Chevrel-phase YMo6S8 (11-20) (R-3, rhombohedral), terminated by half a plane of S over half a plane of S and Mo by r2SCAN => mean in-plane tensile surface stress 1.1 N/m
BiScMoO6 (0001) (P-31c, trigonal), terminated by half a plane of Bi over 3 O by r2SCAN => mean in-plane tensile surface stress -1.4 N/m